| formula | case | functional | remark | result |
|---|---|---|---|---|
| pristine MgO(100) | C atom (in a molecule with no bond to the surface; bonded to 3 H and N; one of 6 alike) of intact adsorbed HfCp(NMe2)3, adsorption density 0.71 nm⁻² | HSE06 ΔSCF on r²SCAN+rVV10 geometries | its lab check passed, but had no case like this | binding energy E_b of the carbon 1s level with respect to the vacuum level of the surface without adsorbates (calibrated to one measured line) 290.48 eV |
| hydroxylated anatase TiO2(001) surface (4.7 terminal OH/nm²) | C atom (bonded to 3 H and C) of intact adsorbed BuNH2, adsorption density 0.78 nm⁻² | PBEsol ΔSCF on r²SCAN+rVV10 geometries | the real surface's full reconstruction is left out; at best metastable, as a reacted form is lower | binding energy E_b of the carbon 1s level with respect to the vacuum level of the surface without adsorbates (calibrated to one measured line) 290.20 eV |
| TaN(100) (cubic, clean, distorted) | C atom (bonded to H, 2 C and Pt) of intact adsorbed Pt(MeCp)Me3, adsorption density 0.65 nm⁻² | r²SCAN ΔSCF on r²SCAN+rVV10 geometries | its lab check passed, but had no case like this; the thin slab distorts; the surface is metastable, as it has a lower form; partly dissociated, with a bond stretched by over 18%; the slab is probably too thin, so it may be 0.4 eV off | C 1s BE (vs. E_F, one-point calibration to experiment) 284.92 eV |
| β-Si3N4(0001) with 6.0 NH2 and 6.0 NH per nm² | C atom (in a molecule with no bond to the surface; bonded to 2 H, C and Ru; one of 2 alike) of intact adsorbed (2,4-dimethylpentadienyl)(ethylcyclopentadienyl)ruthenium, coverage 0.67 per nm² | HSE06 ΔSCF on r²SCAN+rVV10 geometries | its lab check passed, but had no case like this | binding energy E_b of the carbon 1s level with respect to the vacuum level of the surface without adsorbates (calibrated to one measured line) 288.39 eV |
| amorphous Al2O3 with 7.2 OH per nm² | C atom (in a molecule with no bond to the surface; bonded to 2 C and F; one of 2 alike) of intact adsorbed hexafluorobutadiene, coverage 0.90 per nm² | PBEsol ΔSCF on r²SCAN+rVV10 geometries | its lab check passed, but had no case like this; one small patch, and a learned potential made the glass; the surface is metastable, as it has a lower form | binding energy E_b of the carbon 1s level with respect to the vacuum level of the surface without adsorbates (calibrated to one measured line) 292.63 eV |
| uncovered (111) face of platinum | C atom (in C4H10AlO; bonded to H, O and 2 C) of the adsorbed product of the step AlMe2(OiPr) → AlMe(OiPr)* + Me*, adsorption density 0.94 nm⁻² | RPBE ΔSCF on r²SCAN+rVV10 geometries | its lab check passed, but had no case like this; the program warned about the relaxation's electronic state; the product may have lower forms | C 1s BE (vs. E_F, one-point calibration to experiment) 285.44 eV |
| α-cristobalite SiO2(101) with 2.4 OSiMe3 and 2.4 OH per nm² | C atom (in a molecule with no bond to the surface; bonded to H and 2 N; C-N 1.32 to 1.34 Å) of intact adsorbed 1,2,4-triazole, coverage 0.61 per nm² | PBEsol ΔSCF on r²SCAN+rVV10 geometries | its lab check passed, but had no case like this; one of several forms of this termination | binding energy E_b of the carbon 1s level with respect to the vacuum level of the surface without adsorbates (calibrated to one measured line) 291.67 eV |
| 0.25 ML O(fcc)/Ir(111)-(2×2) | C atom (bonded to 3 H, and to Ir of the surface) of intact adsorbed CH3, adsorption density 0.98 nm⁻² | RPBE ΔSCF on r²SCAN+rVV10 geometries | - | C 1s BE (vs. E_F, one-point calibration to experiment) 282.51 eV |
| fluorinated monoclinic HfO2(001) surface with 7.6 bridging F atoms per nm² | C atom (bonded to 3 H and Si; one of 5 alike) of intact adsorbed SiMe3(NHSiMe3), adsorption density 0.95 nm⁻² | HSE06 ΔSCF on r²SCAN+rVV10 geometries | its lab check passed, but had no case like this; one of several forms of this termination; the surface is metastable, as it has a lower form | binding energy E_b of the carbon 1s level with respect to the vacuum level of the surface without adsorbates (calibrated to one measured line) 289.74 eV |
| uncovered (110) face of molybdenum | C atom (in C4H11NSi; bonded to 2 H, N and C) of reacted SiH3(NEt2) (split into C4H11NSi (on Mo) and 2 × H (on Mo)), adsorption density 0.89 nm⁻² | PBEsol ΔSCF on r²SCAN+rVV10 geometries | its lab check passed, but had no case like this; other products may be lower | C 1s BE (vs. E_F, one-point calibration to experiment) 285.83 eV |
| TiN(111) slab capped by a complete layer of NH in place of the next N plane | C atom (bonded to 3 H and Al; one of 2 alike) of intact adsorbed AlMe2Cl, adsorption density 1.08 nm⁻² | PBEsol ΔSCF on r²SCAN+rVV10 geometries | its lab check passed, but had no case like this; an idealized termination; a bond of the surface opens; the hole is probably overscreened in this small cell | C 1s BE (vs. E_F, one-point calibration to experiment) 283.62 eV |
| bare Si0.5Ge0.5(100), with buckled dimers (p(2×2)) | C atom (in C2H5; bonded to 3 H and C) of reacted GaEt3 (split into C4H10Ga (on Ge) and C2H5 (on Si)), coverage 0.82 per nm² | PBEsol ΔSCF on r²SCAN+rVV10 geometries | its lab check passed, but had no case like this; one random arrangement of the alloy; other products may be lower | binding energy E_b of the carbon 1s level with respect to the vacuum level of the surface without adsorbates (calibrated to one measured line) 289.33 eV |
| silicon (100) surface in the 2×1 reconstruction with one fluorine atom bonded to each dimer atom | C atom (in C5H2F6O2; bonded to H and 2 C) of reacted hexafluoroacetylacetone (enol) (inserted into a surface Si-Si bond), adsorption density 0.85 nm⁻² | r²SCAN ΔSCF on r²SCAN+rVV10 geometries | its lab check passed, but had no case like this; other products may be lower | binding energy E_b of the carbon 1s level with respect to the vacuum level of the surface without adsorbates (calibrated to one measured line) 290.37 eV |
| SnO2(110) (rutile), hydroxylated, with 4.7 terminal OH/nm² and 4.7 bridging OH/nm² | C atom (in C2H5Zn; bonded to 3 H and C) of the adsorbed product of the step O-H* + ZnEt2 → O-ZnEt* + C2H6, adsorption density 0.78 nm⁻² | PBEsol ΔSCF on r²SCAN+rVV10 geometries | its lab check passed, but had no case like this; the product may have lower forms | binding energy E_b of the carbon 1s level with respect to the vacuum level of the surface without adsorbates (calibrated to one measured line) 289.47 eV |
| hydroxylated (-111) face of monoclinic-phase ZrO2 bearing 4.5 bridging OH groups per square nanometer | C atom (bonded to 3 H and Si; one of 3 alike) of intact adsorbed SiMe3(OEt), adsorption density 0.75 nm⁻² | HSE06 ΔSCF on r²SCAN+rVV10 geometries | its lab check passed, but had no case like this; a bond of the surface opens | binding energy E_b of the carbon 1s level with respect to the vacuum level of the surface without adsorbates (calibrated to one measured line) 289.58 eV |
| bare (001) surface of C54-TiSi2 | C atom (in C9H17N2Zr; bonded to 3 H and N; one of 4 alike) of reacted ZrCp(NMe2)3 (split into C9H17N2Zr (on Si and Ti) and C2H6N (on Ti)), adsorption density 0.64 nm⁻² | r²SCAN ΔSCF on r²SCAN+rVV10 geometries | its lab check passed, but had no case like this; the thin slab distorts; the surface is metastable, as it has a lower form; other products may be lower | C 1s BE (vs. E_F, one-point calibration to experiment) 285.54 eV |
| bare Cu(111) | C atom (bonded to 4 Cl) of intact adsorbed CCl4, coverage 1.14 per nm² | PBEsol ΔSCF on r²SCAN+rVV10 geometries | its lab check passed, but had no case like this; at best metastable, as a reacted form is lower | C 1s BE (vs. E_F, one-point calibration to experiment) 288.52 eV |
| non-crystalline Ta2O5 carrying 4.7 OH per nm² of surface | C atom (in C4H10AlO; bonded to 3 H and C; one of 2 alike) of the adsorbed product of the step O-H* + AlMe2(OiPr) → O-AlMe(OiPr)* + CH4, adsorption density 0.79 nm⁻² | HSE06 ΔSCF on r²SCAN+rVV10 geometries | its lab check passed, but had no case like this; one small patch, and a learned potential made the glass; the surface is metastable, as it has a lower form; the product may have lower forms | binding energy E_b of the carbon 1s level with respect to the vacuum level of the surface without adsorbates (calibrated to one measured line) 289.35 eV |
| uncovered (110) face of tungsten | C atom (bonded to 3 C and Ru) of intact adsorbed (2,4-dimethylpentadienyl)(ethylcyclopentadienyl)ruthenium, adsorption density 0.88 nm⁻² | PBEsol ΔSCF on r²SCAN+rVV10 geometries | its lab check passed, but had no case like this; partly dissociated, with a bond stretched by over 18%; a charge-transfer final state, so the main line may lie higher | C 1s BE (vs. E_F, one-point calibration to experiment) 284.93 eV |
| pristine bixbyite-type In2O3(111) | C atom (bonded to H and 2 C; one of 3 alike) of intact adsorbed pyridine, adsorption density 0.56 nm⁻² | r²SCAN ΔSCF on r²SCAN+rVV10 geometries | - | binding energy E_b of the carbon 1s level with respect to the vacuum level of the surface without adsorbates (calibrated to one measured line) 290.83 eV |
| hydroxyl-terminated hexagonal La2O3(0001) with a surface OH density of 10.0 nm⁻² | C atom (in C7H12NOZr; bonded to 3 H and N; one of 2 alike) of the adsorbed product of the step O-Zr(C5H5)(NMe2)2* + H2O → O-Zr(C5H5)(NMe2)(OH)* + HNMe2 (earlier: ZrCp(NMe2)3 binds at O-H and loses NMe2 as HNMe2), adsorption density 0.83 nm⁻² | r²SCAN ΔSCF on r²SCAN+rVV10 geometries | its lab check passed, but had no case like this; one of several forms of this termination; the surface is metastable, as it has a lower form; the product may have lower forms; a little less sure, as it converged slowly | binding energy E_b of the carbon 1s level with respect to the vacuum level of the surface without adsorbates (calibrated to one measured line) 289.18 eV |